Calculated properties

Q: What does r2SCAN+rVV10 give for a neutral S atom on P's site in clean InP(110) surface (1.47 nm² supercell)?
A: The mean S–host bond length with S in the top atomic layer is 2.57 Å, the d_mean of the S–host bonds, S in the 2nd atomic layer is 2.63 Å, the d_mean of the S–host bonds, S in the 3rd atomic layer is 2.66 Å, the mean S-host bond length in the third subsurface layer is 2.64 Å and the average S–host bond length for S in the sixth atomic layer is 2.62 Å.

Q: What does r2SCAN+rVV10 give for a neutral S atom on Si's site in clean strained Si(001)-(2×1), ε_∥ = −1.5% (2.29 nm² supercell) (remark: its electronic state is in doubt)?
A: The mean host–S bond length for substitutional S in the third atomic layer under a dimer row is 2.37 Å, the average S–host bond length, fourth atomic layer, between dimer rows is 2.44 Å and the average S–host bond length for S in the sixth atomic layer is 2.44 Å.

Q: What does r2SCAN+rVV10 give for a neutral S atom on P's site in H-covered GaP(001)-2×2 (one H on each dimer, 1.18 nm² cell)?
A: The mean length of the S atom's bonds to the host (in the seventh atomic layer) is 2.46 Å and the average S–host bond length, ninth atomic layer is 2.44 Å.